First-principles data

We ran DFT (r2SCAN) on rhombohedral GdAlO$_2$ (gadolinium aluminum oxide) [R$\bar{3}$m, rhombohedral] (remark: the magnetic order is undecided) and found that its largest local moment is 6.84 μB, its μ$_{0M}$ is 0.00 T, its magnitude of the spin polarization at the Fermi level is 0.00 % and its energy advantage of parallel spin alignment over the best alternative arrangement is -3 meV per magnetic atom. We ran r²SCAN+rVV10 on tetragonal Ta-V-Bi compound Ta$_2$VBi [P4$_2$/mmc, tetragonal] and found that its largest local moment is 1.13 μB, its μ$_{0M}$ is 0.00 T, its magnitude of the spin polarization at the Fermi level is 0.00 % and its energy advantage of parallel spin alignment over the best alternative arrangement is -28 meV per magnetic atom. We ran r²SCAN+rVV10 on orthorhombic NiFe$_2$Se$_3$ (nickel iron selenide) [Cmme, orthorhombic] and found that its largest local moment is 3.01 μB, its μ$_{0M}$ is 0.10 T, its magnitude of the spin polarization at the Fermi level is 95 % and its energy advantage of parallel spin alignment over the best alternative arrangement is -122 meV per magnetic atom. We ran r²SCAN+U+rVV10 on orthorhombic BiNi$_2$AlO$_6$ (bismuth nickel aluminum oxide) [Pnma, orthorhombic] and found that its largest local moment is 1.67 μB, its μ$_{0M}$ is 0.00 T and its energy advantage of parallel spin alignment over the best alternative arrangement is -16 meV per magnetic atom. We ran DFT (r2SCAN) on orthorhombic Ni-Pt-Cu compound Ni$_4$PtCu [Amm2, orthorhombic] and found that its largest local moment is 0.80 μB, its μ$_{0M}$ is 0.52 T, its magnitude of the spin polarization at the Fermi level is 69 % and its energy advantage of parallel spin alignment over the best alternative arrangement is 30 meV per magnetic atom. We ran DFT (r2SCAN) on hexagonal Co-Al compound Co$_7$Al [P$\bar{6}$m2, hexagonal] and found that its largest local moment is 1.95 μB, its μ$_{0M}$ is 1.54 T, its magnitude of the spin polarization at the Fermi level is 66 % and its energy advantage of parallel spin alignment over the best alternative arrangement is 124 meV per magnetic atom. When Hf2Ta4VW6 [Cm] is calculated with DFT (r2SCAN) (remark: the magnetic order is undecided), the largest local moment is 0.12 μB, the μ$_{0M}$ is 0.02 T, the magnitude of the spin polarization at the Fermi level is 2 % and the energy advantage of parallel spin alignment over the best alternative arrangement is 0.0 meV per magnetic atom. We ran r²SCAN+rVV10 on TlFeTe2 [I-42d] and found that its largest local moment is 3.37 μB, its μ$_{0M}$ is 0.00 T and its energy advantage of parallel spin alignment over the best alternative arrangement is -306 meV per magnetic atom. When TiMoSi2 [P21/m] is calculated with DFT (r2SCAN) (remark: the magnetic order is undecided), the largest local moment is 0.40 μB, the μ$_{0M}$ is 0.00 T, the magnitude of the spin polarization at the Fermi level is 0.00 % and the energy advantage of parallel spin alignment over the best alternative arrangement is -2 meV per magnetic atom. When Ti6Ge [P21/m] is calculated with DFT (r2SCAN), the largest local moment is 0.76 μB, the μ$_{0M}$ is 0.00 T and the magnitude of the spin polarization at the Fermi level is 0.00 %. When CoSbO3 [P21/c] is calculated with r²SCAN+U+rVV10, the largest local moment is 2.60 μB, the μ$_{0M}$ is 0.00 T and the energy advantage of parallel spin alignment over the best alternative arrangement is -26 meV per magnetic atom. We ran DFT (r2SCAN) on orthorhombic ThMnSi$_2$ (thorium manganese silicide) [Cmcm, orthorhombic] and found that its largest local moment is 3.04 μB, its μ$_{0M}$ is 0.00 T, its magnitude of the spin polarization at the Fermi level is 0.00 % and its energy advantage of parallel spin alignment over the best alternative arrangement is -21 meV per magnetic atom.